Computed values

* In6Al2P7Sb in R3m, no. 160, Pb substituting for In (Pb(In)) (site 2 of 6), on 1 of 18 sublattice sites: DFT-r2SCAN energy of substitution 1.76 eV
* 1T-VS2 in P-3m1, Sn substituting for S, 1 in 18: DFT-r2SCAN (remark: doubtful: it includes the strain energy of another functional's geometry) energy of substitution 0.58 eV
* BeCdGe2P4 in I-4, no. 82, Hg substituting for Cd (Hg(Cd)), on 1 of 5 sublattice sites: DFT (LDA) (remark: doubtful: it includes the strain energy of another functional's geometry) energy of substitution 0.29 eV
* TiMo2Al8 in Cm, no. 8, W substituting for Mo (W(Mo)) (next to 12 Al), on 1 of 10 sublattice sites: DFT-PBEsol energy of substitution 0.58 eV
* YNiGe in Pnma, no. 62, Ta substituting for Y (Ta(Y)), on 1 of 8 sublattice sites: AM05 (remark: doubtful: it includes the strain energy of another functional's geometry) energy of substitution 1.75 eV
* Pt2AuZn7 in P3m1, Ni substituting for Pt (8-fold site), 1 in 6: DFT-r2SCAN energy of substitution 1.52 eV
* SnSi5C3Ge3 in Pmm2, no. 25, P substituting for C (P(C)) (site 1 of 3), on 1 of 12 sublattice sites: vdW-DF-C09 (remark: doubtful: it includes the strain energy of another functional's geometry) energy of substitution -0.89 eV
* CsCl-type RhIn, Pb substituting for In (Pb(In)), on 1 of 16 sublattice sites: PET-OMAD-S (machine-learned potential) energy of substitution 1.24 eV
* ordered Hf0.375Zr0.625N in R-3m, no. 166, Ti substituting for Zr (Ti(Zr)) (site 3 of 3), on 1 of 10 sublattice sites: PET-OMat-S (machine-learned potential) energy of substitution 0.39 eV
* AgAlSSe in I212121, Ga substituting for Al, 1 in 8: BEEF-vdW (remark: doubtful: it includes the strain energy of another functional's geometry) energy of substitution 0.91 eV
* SrPd4In in F-43m, no. 216, Co substituting for Pd (Co(Pd)), on 1 of 16 sublattice sites: DFT-PBEsol energy of substitution 1.15 eV
* Zn7Se2Te5 in Cm, Bi substituting for Te (site 1 of 5), 1 in 15: r2SCAN-L (remark: doubtful: it includes the strain energy of another functional's geometry) energy of substitution 2.13 eV
* NbAgGa2 in P4/mmm, Ge substituting for Ga, 1 in 16: DFT-HSE06 energy of substitution 0.53 eV
* Ca2SnO4 in Pbam, no. 55, Pb substituting for Ca (Pb(Ca)), on 1 of 8 sublattice sites: DFT-PBEsol energy of substitution 4.64 eV
* Pt7Cu in Fm-3m, no. 225, Mg substituting for Cu (Mg(Cu)), on 1 of 4 sublattice sites: MS1 (remark: doubtful: it includes the strain energy of another functional's geometry) energy of substitution -2.24 eV
* ordered WS0.5Se1.5 in P3m1, no. 156, Sb substituting for W (Sb(W)) (site 4 of 4), on 1 of 12 sublattice sites: optB88-vdW (remark: doubtful: it includes the strain energy of another functional's geometry) energy of substitution 4.77 eV